DFT results

r²SCAN+rVV10 predicts that ordered Cd<sub>0.2</sub>Hg<sub>0.8</sub>Se<sub>0.2</sub>Te<sub>0.8</sub> [Imm2] has a formation energy of -0.25 eV/atom.
vdW-DF2 gives Ta2MoS2Se4 [P3m1] a calculated energy band gap of 0.00 eV.
PET-MAD-S 1.6+D3(BJ) (machine-learned potential) gives ordered Ga<sub>0.875</sub>Al<sub>0.125</sub>Te<sub>0.25</sub>Se<sub>0.75</sub> [P3m1] (-1% [1-100] uniaxial strain) a strain energy of 0.667 meV atom⁻¹ and a uniaxial stress (+ tensile, − compressive) of -0.843 GPa.
GGA-PBEsol gives ordered Hf<sub>0.25</sub>Zr<sub>0.5</sub>Ti<sub>0.25</sub>O<sub>2</sub> [C222] a static dielectric constant κ of 21.5.
GGA-PBEsol predicts that ordered AgGaSe<sub>0.25</sub>S<sub>0.25</sub>Te<sub>1.5</sub> [Pm] has a mass density of 7.334 g/cm3, a mean NN distance of 2.765 Å, a lattice parameter along the a axis of 6.850 Å, a length of lattice vector b of 3.960 Å, a length of lattice vector c of 13.44 Å and a lattice angle β of the conventional cell of 99.89 degrees.
vdW-DF2 predicts that Nb<sub>3</sub>CrAl<sub>2</sub>C<sub>2</sub> [P3m1] (remark: doubtful: it includes the strain energy of another functional's geometry) has a formation energy of -0.34 eV/atom.
GW (G₀W₀@r²SCAN) predicts that ScBN<sub>2</sub> [P3m1] has a calculated energy band gap of 3.03 eV.
r²SCAN50 gives NaCaAs [F-43m] a calculated energy band gap of 4.37 eV.
r²SCAN gives SrCoCdGa<sub>2</sub> [P4/mmm] (lattice parameters set to SrCoZnGa<sub>2</sub> values) a mean NN distance of 2.486 Å and an average distance from the Cd site to its 2 nearest neighbors of 2.349 Å.
BLYP predicts that Rb2LiRhF6 [Fm-3m] (remark: doubtful: it includes the strain energy of another functional's geometry) has a formation energy of -2.58 eV/atom.
GFN1-xTB (tight binding) predicts that Ag<sub>7</sub>Ga [Pmmm] (remark: without LO-TO splitting) has a highest-frequency Γ mode without LO–TO splitting of 168 cm-1.
PBEsol+D3(BJ) predicts that AsOF [P2<sub>1</sub>] ((010)-plane biaxial strain: +1%) has a directional harmonic mean hole mass ⟨1/m<sub>h</sub>*⟩⁻¹ of 1.904 m₀.
HSE06 predicts that Rb<sub>2</sub>AgTlF<sub>6</sub> [C2/m] (-2% [100] uniaxial strain) has a longest center-to-vertex distance in the F coordination polyhedron of 2.452 Å and a mean lateral strain ε<sub>lat</sub> of 0.748 %.
r²SCAN+D3(BJ) predicts that C10H8Br2Cl2N2Pt [P-1] has a lattice parameter along the a axis of 3.939 Å, a length of lattice vector b of 8.304 Å, a length of lattice vector c of 10.13 Å, a mass density of 3.012 g/cm3, a mean NN distance of 1.327 Å and a shortest center-to-vertex distance in the C coordination polyhedron of 1.080 Å.
r²SCAN predicts that MoRh<sub>3</sub>Al<sub>2</sub> [P4/mmm] (remark: doubtful: the average over energy may be far from the value at the Fermi level itself, and can even change the other way) has an average DOS within approximately ±0.2 eV of the Fermi level of 0.348 states/eV per atom.
HSEsol gives Pd<sub>2</sub>In<sub>3</sub> [P-3m1] ((0001)-plane biaxial strain: +2.4%) an average DOS within approximately ±0.2 eV of the Fermi level of 0.257 states/eV per atom.